formula & space group & functional & result \\
\hline
trigonal AgHgPaBr$_{6}$ & P$\bar{3}$1c, No. 163 & r2SCAN+rVV10 & electric field gradient V$_{zz}$ at Ag 1.00 ×10²¹ V/m²; η$_{Q}$(Ag) 0.00; electric field gradient V$_{zz}$ at Pa -8.64 ×10²¹ V/m²; η$_{Q}$(Pa) 0.00; electric field gradient V$_{zz}$ at Br -10.7 ×10²¹ V/m²; η$_{Q}$(Br) 0.28 \\
monoclinic Cs$_{2}$HfCl$_{4}$F$_{2}$ & C2/m, No. 12 & r2SCAN+rVV10 & electric field gradient V$_{zz}$ at Cs -0.51 ×10²¹ V/m²; η$_{Q}$(Cs) 0.34; unsigned quadrupole coupling constant (QCC) of Cs 0.042 MHz; highest NQR transition frequency for Cs 0.009 MHz; electric field gradient V$_{zz}$ at Hf -37.0 ×10²¹ V/m²; η$_{Q}$(Hf) 0.04 \\
cubic Am$_{2}$Sn$_{2}$O$_{7}$ & Fd$\bar{3}$m, No. 227 & r2SCAN & electric field gradient V$_{zz}$ at Sn 7.61 ×10²¹ V/m²; η$_{Q}$(Sn) 0.00 \\
orthorhombic CaTiBi$_{3}$ & Pbcm, No. 57 & r2SCAN+rVV10 & electric field gradient V$_{zz}$ at Ca -0.73 ×10²¹ V/m²; η$_{Q}$(Ca) 0.54; unsigned quadrupole coupling constant (QCC) of Ca 0.721 MHz; highest NQR transition frequency for Ca 0.150 MHz; electric field gradient V$_{zz}$ at Ti -2.60 ×10²¹ V/m²; η$_{Q}$(Ti) 0.26 \\
hexagonal Y$_{10}$RuAg$_{3}$ & P6$_{3}$/mmc, No. 194 & r2SCAN & electric field gradient V$_{zz}$ at Ru 10.7 ×10²¹ V/m²; η$_{Q}$(Ru) 0.00; unsigned quadrupole coupling constant (QCC) of Ru 119 MHz; highest NQR transition frequency for Ru 35.7 MHz; electric field gradient V$_{zz}$ at Ag 5.93 ×10²¹ V/m²; η$_{Q}$(Ag) 0.77 \\
rhombohedral LaFeCo$_{2}$ & R$\bar{3}$m, No. 166 & r2SCAN & electric field gradient V$_{zz}$ at La -12.8 ×10²¹ V/m²; η$_{Q}$(La) 0.00; unsigned quadrupole coupling constant (QCC) of La 63.6 MHz; highest NQR transition frequency for La 13.6 MHz; electric field gradient V$_{zz}$ at Fe 8.90 ×10²¹ V/m²; η$_{Q}$(Fe) 0.00 \\
triclinic ordered Cs$_{0.5}$Li$_{0.5}$FeCl$_{3}$ & P1, No. 1 & r2SCAN+U+rVV10 & electric field gradient V$_{zz}$ at Cs -3.45 ×10²¹ V/m²; η$_{Q}$(Cs) 0.82; unsigned quadrupole coupling constant (QCC) of Cs 0.286 MHz; highest NQR transition frequency for Cs 0.057 MHz; electric field gradient V$_{zz}$ at Li -0.036 ×10²¹ V/m²; η$_{Q}$(Li) 0.18 \\
orthorhombic Zr$_{6}$FeNi & Amm2, No. 38 & r2SCAN & electric field gradient V$_{zz}$ at Fe 4.48 ×10²¹ V/m²; η$_{Q}$(Fe) 0.45; electric field gradient V$_{zz}$ at Ni 6.51 ×10²¹ V/m²; η$_{Q}$(Ni) 0.31; unsigned quadrupole coupling constant (QCC) of Ni 25.5 MHz; highest NQR transition frequency for Ni 12.9 MHz \\
Ti2Pd2Zn & P4/mbm & r2SCAN & electric field gradient V$_{zz}$ at Ti -3.37 ×10²¹ V/m²; η$_{Q}$(Ti) 0.46; unsigned quadrupole coupling constant (QCC) of Ti 20.1 MHz; highest NQR transition frequency for Ti 4.22 MHz; electric field gradient V$_{zz}$ at Pd 7.24 ×10²¹ V/m²; η$_{Q}$(Pd) 0.02 \\
orthorhombic Ta$_{5}$NiRu$_{6}$ & Immm, No. 71 & r2SCAN & electric field gradient V$_{zz}$ at Ni 3.07 ×10²¹ V/m²; η$_{Q}$(Ni) 0.09; unsigned quadrupole coupling constant (QCC) of Ni 12.0 MHz; highest NQR transition frequency for Ni 6.02 MHz \\
ZnCm2TiO6 & P21/c & r2SCAN & electric field gradient V$_{zz}$ at Zn 0.98 ×10²¹ V/m²; η$_{Q}$(Zn) 0.96; unsigned quadrupole coupling constant (QCC) of Zn 2.89 MHz; highest NQR transition frequency for Zn 0.771 MHz; electric field gradient V$_{zz}$ at Ti 1.10 ×10²¹ V/m²; η$_{Q}$(Ti) 0.89 \\
orthorhombic BaAgGe$_{2}$ & Cmcm, No. 63 & r2SCAN & electric field gradient V$_{zz}$ at Ba -5.49 ×10²¹ V/m²; η$_{Q}$(Ba) 0.12; unsigned quadrupole coupling constant (QCC) of Ba 31.3 MHz; highest NQR transition frequency for Ba 15.7 MHz; electric field gradient V$_{zz}$ at Ag 15.8 ×10²¹ V/m²; η$_{Q}$(Ag) 0.58 \\